DFT results

crystal & symmetry & method & volume [Å³/atom] \\
\hline
Mg2Ag3Zn2 & C2/m, #12 & r²SCAN & 16.7 \\
VCr6Mn2 & C2/m, #12 & r²SCAN & 13.2 \\
Rb6HgSe4 & P63mc, #186 & r2SCAN+rVV10 & 36.7 \\
C13H16N2O3 & P-1 & r2SCAN+rVV10 & 8.4 \\
TaNb4Mo3 & P4/mmm, #123 & r²SCAN & 17.0 \\
Cu3TeS3F & R3m & r²SCAN & 18.5 \\
NiIr2Cu & P4mm, #99 & r²SCAN & 12.7 \\
Sc3Zr2Zn3 & Immm, #71 & r²SCAN & 19.8 \\
SrCaPd2Zn & Imm2 & r²SCAN & 22.6 \\
Hf5TaFe4 & P4/mmm, #123 & r²SCAN & 16.4 \\
C3H8S2 & P21/c, #14 & r2SCAN+rVV10 & 10.1 \\
KNaNbF6 & C2/c, #15 & r²SCAN & 17.2 \\
FePd6Te & P4/mmm, #123 & r²SCAN & 15.6 \\
TlScF4 & C2/c, #15 & r²SCAN & 16.4 \\
Mg2Rh3Ge & Cmmm, #65 & r²SCAN & 14.2 \\
Dy5Tl3 & I4/mcm & r²SCAN & 28.6 \\